Q: What does rMS-RPBEl give for CaMgAg3AuIn2 (R3m) (R3m order with 50% unlike pairs) (remark: doubtful: it includes the strain energy of another functional's geometry)?
A: The energy relative to the Cm ordering is -11.78 meV/atom.

Task: estimate the HSE result for Pb2HgZn2Te5 (R3m) (lattice parameters set to Cd2HgZn2Te5 values).
Answer: calculated Eg^dir 1.229 eV

Task: estimate the PET-OMat-S (machine-learned potential) result for Cr4AgHgSe8 (F-43m).
Answer: lowest optical phonon frequency at Γ (imaginary shown as negative) 61.24 cm^-1

Task: estimate the HSE result for Sr4Ru2CoNiSi4 (Fmm2).
Answer: density of states within about 0.4 eV of the Fermi energy 0.446 states/eV per atom

Q: What does HSE give for BaRhSO6 (P312) (+1.5% shear strain between [0001] and [11-20]) (remark: doubtful: the cells may differ in a second way, such as a distortion that only some of them made, so their differences needn't come from the stated change)?
A: The calculated band gap Eg is 1.54 eV.

Q: What does GGA-PBEsol give for MnFeCoNi (I-4m2)?
A: The C12 is 183.1 GPa, the C13 is 191.6 GPa, the C33 is 401.3 GPa, the C44 is 186.8 GPa, the max. atomic spin moment ms is 1.912 μ_B and the Poisson's ratio from the Hill-averaged bulk and shear moduli is 0.264.
Experimentally, MnFeCoNi (Fm-3m) has a Poisson's ratio of 0.22 (polycrystal).

Q: What does GGA-PBEsol give for Rh2GaAs (Pmc21)?
A: The heat of formation is -0.55 eV atom⁻¹.

Q: What does r²SCAN give for Co2PtPd (P4/mmm) (spins alternating (100) planes)?
A: The mean atomic volume is 13.4 Å³ per atom.

Q: What does TM give for C20H28O4 (P-1)?
A: The CBM effective mass is 1.13 m0.

Q: What does r²SCAN give for Ca2HfGeO6 (I4/m)?
A: The CBM effective mass is 0.56 m0.

Task: estimate the HSE result for LiGe2As3 (Imm2).
Answer: heat of formation -0.20 eV atom⁻¹

Q: What does MACE-MPA-0 (machine-learned potential) give for Zr2MnIr2RhAl2 (P-4m2)?
A: The lowest optical phonon frequency at Γ (imaginary shown as negative) is 92.18 cm^-1.

Task: estimate the HSE result for Y3AgO (P4/mbm) (lattice parameters set to Y3CuO values).
Answer: calculated band gap Eg 0.00 eV

Task: estimate the DFT-LDA result for CaAg2Si2 (I4/mmm) (ε_biax = +2.4% in the (100) plane).
Answer: density of states within about 0.2 eV of the Fermi energy 0.299 states/eV per atom

Q: What does HSE give for CsAgS3 (C2/c) (ε_biax = -1% in the (001) plane)?
A: The calculated Eg^dir is 2.743 eV, the directional harmonic mean hole mass ⟨1/mh*⟩⁻¹ is 2.777 m0, the energy difference ΔE with respect to the unstrained lattice is 0.568 meV/atom and the average in-plane stress (tensile positive) is -0.155 GPa.

Task: estimate the r²SCAN0+SOC result for RbZnP (P-6m2).
Answer: mean atomic volume 26.1 Å³ per atom

Q: What does DFT-LDA give for ScNiBi2 (P4/nmm) (P = 2 GPa)?
A: The density of states within about 0.2 eV of the Fermi energy is 0.629 states/eV per atom.

Q: What does HISS give for LiCuAg3Zn4 (Imm2) (ε_biax = +1% in the (010) plane)?
A: The calculated band gap Eg is 0.00 eV.

Q: What does GGA-PBEsol give for MgCdMn4S2Se4 (P1) (lattice parameters set to MgCdZn4S2Se4 values)?
A: The density of states within about 0.4 eV of the Fermi energy is 0.302 states/eV per atom, the spin polarization P close to the Fermi level is -47.69 % and the max. atomic spin moment ms is 4.190 μ_B.

Task: estimate the PET-OMat-S (machine-learned potential) result for Fe8GaGe2 (Immm) (remark: doubtful: it relaxed to a cell whose proportions differ from the given one's by over 8%).
Answer: lowest optical phonon frequency at Γ (imaginary shown as negative) 92.31 cm^-1

Task: estimate the GLLB-SC result for Be2SSe (I-42d) (-2% biaxial strain in the (100) plane).
Answer: directional harmonic mean hole mass ⟨1/mh*⟩⁻¹ 0.454 m0

Task: estimate the GGA-PBEsol result for Ba2PbTiO6 (Fm-3m) (ε_biax = +3% in the (001) plane).
Answer: mean electronic dielectric constant ε∞ 6.348 and n_avg (long-wavelength limit, mean over directions) 2.520

Q: What does GGA-PBEsol give for HgMg2Zn2STe4 (P1)?
A: The CBM effective mass is 0.10 m0.

Q: What does optB88-vdW give for NbV2Si6 (C222) (remark: doubtful: it includes the strain energy of another functional's geometry)?
A: The heat of formation is -0.33 eV atom⁻¹.

Task: estimate the GGA-PBEsol result for Ga2AlTe4 (P1).
Answer: calculated band gap Eg 0.00 eV

Task: estimate the r²SCAN result for beta-Cu2As2O7 (under uniaxial strain of -0.8% in the [001] direction).
Answer: max. atomic spin moment ms 0.706 μ_B, energy difference ΔE with respect to the unstrained lattice 0.233 meV/atom and stress along the uniaxial loading direction (positive for tension) -0.609 GPa

Q: What does r²SCAN+D3(BJ) give for Cs2InH4F (P4/mmm)?
A: The calculated Eg^dir is 1.900 eV.

Task: estimate the HSE result for IrGa4Al (I4/mcm) (-2.4% biaxial strain in the (001) plane).
Answer: mean atomic volume 16.2 Å³ per atom

Q: What does MACE-MPA-0 (machine-learned potential) give for Zr2Cr2AlC3 (P6_3/mmc)?
A: The heat of formation is -0.39 eV atom⁻¹.

Task: estimate the r²SCANh result for CdHg3S4 (P-43m) (+3% biaxial strain in the (110) plane, other dimensions held).
Answer: calculated Eg^dir 0.551 eV

Task: estimate the optPBE-vdW result for BaMoSe3 (P6_3/mmc).
Answer: heat of formation -1.07 eV atom⁻¹

Task: estimate the HSE result for SrPdSb2O6 (R3) (lattice parameters set to SrPdBi2O6 values).
Answer: calculated band gap Eg 1.71 eV